MeOH adsorbed on bare CoSi2(111), ending in a Si-Co-Si trilayer, coverage 0.91 per nm², intact by RPBE → shortest O_ads–Si_surf bond distance 2.10 Å
COOH on Si-terminated h-MoSi₂(10-11) by rev-vdW-DF2 (remark: the surface itself rearranges) → smallest bond length between O of the adsorbate and Si of the surface 1.73 Å, smallest bond length between C of the adsorbate and Mo of the surface 2.19 Å, d_max(O-C) within the adsorbate 1.33 Å, internal O-H bond length of the adsorbate 0.98 Å
acetylacetone (enol) adsorbed on bare NiSi(010), in the setting Pnma, whose b is the shortest axis, adsorbed without dissociation, 0.89/nm² by rev-vdW-DF2 (remark: may include a relaxation of the slab itself; the thin slab distorts; the surface is metastable, as it has a lower form) → shortest O_ads–Si_surf bond distance 1.83 Å